crystal; symmetry; system; functional; result; measured
Ni3Bi2Se2; C2/m; -; r2SCAN+rVV10; "hyperbolic bandwidth 0.00 eV; metric chroma (C*) 1; CIE L* 77; color coordinate a* 1; b* component in CIE L*a*b* color space 1; smallest principal plasma frequency ħω_p 3.17 eV"; -
K2Ag2In; Immm; -; r2SCAN meta-GGA; "smallest principal plasma frequency ħω_p 1.77 eV; intermediate principal plasma energy normalized to the largest 0.69; solar absorption efficiency of a flat surface 36 %; light transmittance τv of a layer of thickness 10 nm under daylight illumination 52 %; −ε′/ε″ (633 nm) 0.69; power reflection coefficient at 633 nm 56 %"; -
CuAsTe; Pnma; -; r2SCAN meta-GGA; "current spin polarization P (majority minus minority) 0.00 %; lowest intraband plasma frequency over all polarization directions 1.71 eV; maximum directional plasma frequency ωp,max 1.85 eV; ρλ figure of merit 67.8 10⁻¹⁶ Ω m²; ρλ along the best axis 63.0 10⁻¹⁶ Ω m²; ρλ along the worst axis 77.9 10⁻¹⁶ Ω m²"; -
Cu2BeSnS4; I-42m; -; BSE on r2SCAN; "Be K-edge linear dichroism 6.17 Mb; redshift of the first beryllium K-edge peak from the conduction band onset by the Bethe-Salpeter equation -2.1 eV"; -
Hf3AlO(010) surface; Cmcm; -; r2SCAN meta-GGA; surface energy 1.61 J/m^2; -
MgSn2O5; Cmcm; -; a fit to the RPA's screening (on r2SCAN's bands); range-separation parameter of the model dielectric function 1.37 Å⁻¹; -
Al2GeTe; I-42d; -; r2SCAN+rVV10; lattice contribution to the thermal conductivity at room temperature, maximized over direction (Boltzmann equation, r2SCAN functional) 24.13 W/mK; -
ScFe10Si2; Immm; -; r2SCAN meta-GGA; formation enthalpy -0.19 eV atom⁻¹; -
YAl; Cmcm; -; r2SCAN meta-GGA; "modulus of rigidity 37 GPa; Young's modulus 93 GPa"; -
RbNb3O6(TeO3)2; Pbcm; -; r2SCANh; atomic volume 14.6 A^3/atom; -
ZnSbO2Cl; P21/m; -; HSE06 hybrid DFT; calculated minimum direct energy gap 4.25 eV; -
rock-salt PbSe; Fm-3m; carriers: electrons; HSE06 hybrid DFT; HSE06 minimum same-k energy spacing from the lowest conduction band to the next near the conduction band minimum (up to 5 eV) 1.57 eV; -
betaII-Li2FeSiO4; -; transition: Néel; HSE06 fit to orders; Curie-Weiss temperature from HSE06 energy mapping -20 K; Curie-Weiss temperature -93.5 K (Pmn21)
CaSc2O4; Cmcm; -; HSE06 hybrid DFT; calculated band gap 4.49 eV; -
SrYScTe4; P2/m; -; HSE06 hybrid DFT; calculated band gap 1.05 eV; -
ordered Mg0.75Zn0.25S; P-43m; -; r2SCAN meta-GGA; formation enthalpy -1.48 eV atom⁻¹; -